Within DFT (r2SCAN), Zr3Cu3Zn8 (Immm) is found to have a product of resistivity and electron mean free path along the least favourable axis of 22.6 ×10⁻¹⁶ Ω m².